reaction Ru(tmm)(CO)3* → Ru(CH2C(CH)CH2)(CO)3* + H* on Al-terminated RuAl(100) precovered with 6.2 CH3 per nm², 1.61 nm² cell, tmm: trimethylenemethane
functional: harmonic transition-state theory on rev-vdW-DF2
remark: this method missed its lab check on clean surfaces' barriers; the barrier may be too high, as the path starts above the reactants' lowest state; the barrier may be too low, as DFT didn't follow the whole path; may be too fast, as any rise to the separated fragments isn't counted
200 °C forward rate constant, log10(k/s⁻¹): -3.8
300 °C forward rate constant, log10(k/s⁻¹): -0.8
400 °C forward rate constant, log10(k/s⁻¹): 1.3
log10 of the reactive sticking probability at 300 °C, assuming no blocking by the layer: -13.6

reaction Ru(CH2CHCHCH2)(PhEt)* + O* → Ru(CH2CHCHCH)(PhEt)* + OH* on Ru(0001) precovered with 7.5 O per nm², 1.59 nm² cell, PhEt: ethylbenzene
functional: harmonic transition-state theory on rev-vdW-DF2
remark: this method missed its lab check on clean surfaces' barriers; an adsorbate's ring lies on the surface, and has nearly left its metal; an adsorbed state may be short-lived; the barrier may be far too high, as the path may not begin at the reactant's lowest pose; may be too fast, as any rise to the separated fragments isn't counted
base-10 logarithm of the per-site forward rate constant in s⁻¹ at 200 °C and unit coverages: -5.7
base-10 logarithm of the per-site forward rate constant in s⁻¹ at 300 °C and unit coverages: -2.4
base-10 logarithm of the per-site forward rate constant in s⁻¹ at 400 °C and unit coverages: -0.1

the reaction Sc(Me-amd)Cp2* → Sc(cyclo[CCHCHCHCH])(Me-amd)(Cp)* + H* on Al/Sc-terminated Al3Sc(111) precovered with 2.0 (Cp) per nm², 2.03 nm² cell, Me-amd: N,N'-dimethylacetamidinate
functional: harmonic transition-state theory on r²SCAN+rVV10//rev-vdW-DF2
remark: the same calculation in rev-vdW-DF2 missed its lab check on clean surfaces' barriers; may be too fast, as any rise to the separated fragments isn't counted
200 °C forward rate constant, log10(k/s⁻¹): -0.6
300 °C forward rate constant, log10(k/s⁻¹): 1.6
400 °C forward rate constant, log10(k/s⁻¹): 3.1

the reaction AlH(CH3)2* → Al(CH3)2* + H* on Al/Ni-terminated NiAl(110) precovered with 3.0 (EtCp) per nm², 1.64 nm² cell
functional: harmonic transition-state theory on rev-vdW-DF2
remark: this method missed its lab check on clean surfaces' barriers; the layer rearranges into a higher form than its reference, and a lower one may exist
200 °C forward rate constant, log10(k/s⁻¹): 11.9
300 °C forward rate constant, log10(k/s⁻¹): 12.2
400 °C forward rate constant, log10(k/s⁻¹): 12.4
log10(k_rev/s⁻¹) at 300 °C, per site at unit coverages: 12.5

elementary step Al(N(CH3)2)3* + ZrBr4* → Al(N(CH3)2)3Br* + ZrBr3* over the Al-terminated D023 ZrAl3(110) slab
functional: harmonic transition-state theory on RPBE//rev-vdW-DF2
base-10 logarithm of the per-site forward rate constant in s⁻¹ at 200 °C and unit coverages: 0.5
base-10 logarithm of the per-site forward rate constant in s⁻¹ at 300 °C and unit coverages: 2.7
base-10 logarithm of the per-site forward rate constant in s⁻¹ at 400 °C and unit coverages: 4.3
log10(k_rev/s⁻¹) at 300 °C, per site at unit coverages: 11.7

reaction IrCl(CO)3* → IrCl(CO)2* + CO* on Si-terminated IrSi(011) (axes b < a < c) precovered with 7.6 Si per nm², surface cell area 1.57 nm²
functional: harmonic transition-state theory on optB88-vdW//rev-vdW-DF2
remark: the same calculation in rev-vdW-DF2 missed its lab check on clean surfaces' barriers; an adsorbed state may be short-lived; it may split as it lands; only an estimate, as no saddle converged; may be too fast, as any rise to the separated fragments isn't counted
200 °C forward rate constant, log10(k/s⁻¹): 9.2
300 °C forward rate constant, log10(k/s⁻¹): 10.3
400 °C forward rate constant, log10(k/s⁻¹): 11.1

the reaction (CH3)3CNH2* → CH3C(CH2)(CH3)NH2* + H* on Ir(111) precovered with 2.9 CH2CHCH2 per nm², 1.03 nm² cell
functional: harmonic transition-state theory on RPBE//rev-vdW-DF2
remark: may be too fast, as any rise to the separated fragments isn't counted; the reactant is unbound in this method, so this means little
200 °C forward rate constant, log10(k/s⁻¹): 2.8
300 °C forward rate constant, log10(k/s⁻¹): 4.5
400 °C forward rate constant, log10(k/s⁻¹): 5.7

elementary step SiH3N(CH3)2* → SiH2N(CH3)2* + H* on the Si termination of tetragonal MoSi2(112) at 14.5 nm⁻² F precoverage, surface cell area 1.24 nm²
functional: harmonic transition-state theory on optB88-vdW//rev-vdW-DF2
remark: the same calculation in rev-vdW-DF2 missed its lab check on clean surfaces' barriers; the surface itself rearranges; the layer has a lower arrangement that the search missed; the barrier may be too high, as the path starts above the reactants' lowest state; the layer rearranges into a higher form than its reference, and a lower one may exist; may include a further rebuilding of the surface; may be too fast, as any rise to the separated fragments isn't counted
200 °C forward rate constant, log10(k/s⁻¹): -0.6
300 °C forward rate constant, log10(k/s⁻¹): 1.9
400 °C forward rate constant, log10(k/s⁻¹): 3.7

loss of one O atom from adsorbed POF3 to the Rh(100) surface, leaving PF3* and O*
functional: harmonic transition-state theory on optB88-vdW//rev-vdW-DF2
remark: the same calculation in rev-vdW-DF2 missed its lab check on barriers
200 °C forward rate constant, log10(k/s⁻¹): 11.5
300 °C forward rate constant, log10(k/s⁻¹): 11.8
400 °C forward rate constant, log10(k/s⁻¹): 11.9
log10(k_rev/s⁻¹) at 300 °C, per site at unit coverages: 6.7
log10 of the reactive sticking probability at 300 °C: 0.0

loss of one H atom from adsorbed CH2NCH to the Pt(111) surface, leaving CHNCH* and H*
functional: harmonic transition-state theory on r²SCAN+rVV10//rev-vdW-DF2
remark: the same calculation in rev-vdW-DF2 missed its lab check on barriers
200 °C forward rate constant, log10(k/s⁻¹): 6.2
300 °C forward rate constant, log10(k/s⁻¹): 7.4
400 °C forward rate constant, log10(k/s⁻¹): 8.3
log10(k_rev/s⁻¹) at 300 °C, per site at unit coverages: 6.3

dissociation of adsorbed CHC into adsorbed C2 and H on the Si/Ti-terminated Ti5Si3(0001) surface
functional: harmonic transition-state theory on rev-vdW-DF2
remark: this method missed its lab check on barriers; the program warned about an electronic state
200 °C forward rate constant, log10(k/s⁻¹): 0.7
300 °C forward rate constant, log10(k/s⁻¹): 2.9
400 °C forward rate constant, log10(k/s⁻¹): 4.5

the reaction AlH3(N(CH3)3)* → AlH2(N(CH3)3)* + H* on Al/Rh-terminated RhAl(110) precovered with 11.9 F per nm², 1.01 nm² cell
functional: harmonic transition-state theory on r²SCAN+rVV10//rev-vdW-DF2
remark: the same calculation in rev-vdW-DF2 missed its lab check on clean surfaces' barriers; the surface itself rearranges; the layer rearranges into a lower form than its reference; an adsorbed state may be short-lived; it may split as it lands; the layer has a lower arrangement that the search missed; the saddle has no imaginary mode on a rigid slab; counts from the reactant's rearranged layer; may include a further rebuilding of the surface; the saddle is mainly another motion than the bond's breaking; may be too fast, as any rise to the separated fragments isn't counted
200 °C forward rate constant, log10(k/s⁻¹): 9.8
300 °C forward rate constant, log10(k/s⁻¹): 10.2
400 °C forward rate constant, log10(k/s⁻¹): 10.5

Hf(CH3O)(ad) + H(ad) → Hf(ad) + CH3OH(ad) on Hf/N-terminated HfN(100)
functional: harmonic transition-state theory on optB88-vdW//rev-vdW-DF2
remark: the same calculation in rev-vdW-DF2 missed its lab check on barriers; the saddle is only one stage's, and another may be higher; DFT didn't follow the whole path
base-10 logarithm of the per-site forward rate constant in s⁻¹ at 200 °C and unit coverages: -15.8
base-10 logarithm of the per-site forward rate constant in s⁻¹ at 300 °C and unit coverages: -10.8
base-10 logarithm of the per-site forward rate constant in s⁻¹ at 400 °C and unit coverages: -7.3
log10(k_rev/s⁻¹) at 300 °C, per site at unit coverages: 10.6

the reaction Si2H6* → SiH3SiH2* + H* on Si-terminated CoSi2(111) precovered with 0.7 iPr-dad per nm², 1.49 nm² cell, iPr-dad: 1,4-diisopropyl-1,4-diazabutadiene
functional: harmonic transition-state theory on RPBE//rev-vdW-DF2
remark: the reactant is unbound in this method, so this means little
200 °C forward rate constant, log10(k/s⁻¹): 6.2
300 °C forward rate constant, log10(k/s⁻¹): 7.2
400 °C forward rate constant, log10(k/s⁻¹): 7.9

N2H4(ads) → 2 NH2(ads) on Mo(321) with 6.3 preadsorbed Br atoms per nm², surface cell area 1.11 nm²
functional: harmonic transition-state theory on optB88-vdW//rev-vdW-DF2
remark: the same calculation in rev-vdW-DF2 missed its lab check on clean surfaces' barriers
200 °C forward rate constant, log10(k/s⁻¹): 8.2
300 °C forward rate constant, log10(k/s⁻¹): 9.1
400 °C forward rate constant, log10(k/s⁻¹): 9.7
log10(k_rev/s⁻¹) at 300 °C, per site at unit coverages: -16.2

reaction Al(CH3CH(CH2)CH3)2(iPr-amd)* → Al(CH3CH(CH2)CH3)2* + iPr-amd* on Al/Cu-terminated θ-CuAl2(101), iPr-amd: N,N'-diisopropylacetamidinate
functional: harmonic transition-state theory on RPBE//rev-vdW-DF2
remark: the surface itself rearranges; the reactant is unbound in this method, so this means little
200 °C forward rate constant, log10(k/s⁻¹): 10.2
300 °C forward rate constant, log10(k/s⁻¹): 10.8
400 °C forward rate constant, log10(k/s⁻¹): 11.2